Computed values

Calculations on As-site Si (SiAs) in zincblende gallium(III) arsenide (defect with full tetrahedral symmetry, q = -1) with PBEsol at r²SCAN's lattice yield a Si–Ga separation averaged over 4 neighbours of the defect's silicon atom (64-site supercell, single-k-point sampling) of 2.372 Å.